crystal	case	method	remark	ground-state q_Bader(Cu) [e]	Bader charge of Cu with the core hole (hole charge included) [e]	peak-to-peak variation of the initial-state copper 2p3/2 shift among like atoms [eV]
pristine Cu(111)	surface Cu atom (bonded to 9 Cu, and to F of the adsorbate; 0.1 Å above the adsorbate-free surface's top heavy atom; one of 6 alike) beside intact adsorbed IF5, adsorbed at an areal density of 1.14/nm²	r²SCAN on r²SCAN+rVV10 geometries	partly dissociated, with a bond stretched by over 18%	0.18	0.68	0.10